Calculated properties

| compound | symmetry | case | functional | remark | average volume per atom [Å³/atom] |
|---|---|---|---|---|---|
| AlH2Br | C2/m | - | PET-OMAD-S+D3(BJ) (machine-learned potential) | doubtful: it relaxed to a cell whose proportions differ from the given one's by over 8% | 18 |
| Cd3SnSSe3 | Cm | - | PBEsol | - | 23 |
| Na3Ba3Sb2Bi | P-62m | - | PBEsol | - | 35 |
| AlGa3Te3Se | Cm | +0.5% equibiaxial strain in (001) | r²SCAN+D3(BJ) | - | 29 |